Calculated properties

At the r2SCAN with HSE06's shift level, amorphous Y46Al28Zr26 oxide (remark: a learned potential made the glass) shows a computed Tauc gap of 5.39 eV and a refractive index n at λ = 633 nm of 1.977.
According to r2SCAN with HSE06's shift, a-Si0.87Ba0.07Al0.06O0.502N0.932 (remark: a learned potential made the glass) has a computed Tauc gap of 4.73 eV and a refractive index n at λ = 633 nm of 1.889.
According to r2SCAN with HSE06's shift, amorphous Hf72Si13Ti8Al7 oxide (remark: a learned potential made the glass) has a computed Tauc gap of 4.45 eV and a refractive index n at λ = 633 nm of 2.008.
According to r2SCAN with HSE06's shift, amorphous 88Y2O3–12Al2O3 (mol%) (remark: a learned potential made the glass) has a computed Tauc gap of 5.31 eV and a refractive index n at λ = 633 nm of 1.950.
According to r2SCAN with HSE06's shift, amorphous 86SiO2–14ZnO (mol%) (remark: a learned potential made the glass) has a computed Tauc gap of 5.66 eV and a refractive index n at λ = 633 nm of 1.502.
According to r2SCAN with HSE06's shift, amorphous Hf70Y23Sr7 oxide (remark: a learned potential made the glass) has a computed Tauc gap of 5.53 eV and a refractive index n at λ = 633 nm of 2.043.
At the r2SCAN with HSE06's shift level, amorphous 64SiO2–36CaO (mol%) (remark: a learned potential made the glass) shows a computed Tauc gap of 6.52 eV and a refractive index n at λ = 633 nm of 1.586.
At the r2SCAN with HSE06's shift level, amorphous Si53Li35Ti12 oxide (remark: a learned potential made the glass) shows a computed Tauc gap of 4.73 eV and a refractive index n at λ = 633 nm of 1.653.